Computed values

Within r2SCAN meta-GGA, ScHfSn (space group P63/mmc) is found to have a maximum atomic magnetic moment μ_max of 0.27 μB, a magnetisation μ_0M of 0.12 T, a magnitude of the spin polarisation P at the Fermi energy of 18 % and an E(lowest non-FM order) − E(FM) of 5 meV per magnetic atom.
CaO6V3 (space group P42/nmc) was studied in r2SCAN meta-GGA, where its maximum atomic magnetic moment μ_max equals 1.63 μB, its magnetisation μ_0M equals 0.57 T, its magnitude of the spin polarisation P at the Fermi energy equals 100 % and its E(lowest non-FM order) − E(FM) equals 13 meV per magnetic atom.